According to GGA-PBE, SnCO4 in #82 has a D_calc of 4.101 g cm⁻³, an average nearest-neighbor distance of 1.504 Å, an a of 4.842 Å, a c lattice constant of 6.725 Å and an average C-site bond length (4 nearest neighbors) of 1.404 Å.
At the GGA-PBE level, NbTaK2O6 in #160 ((11-20) plane strained biaxially by -1.5%) shows a cell volume per atom of 13 Å³/atom.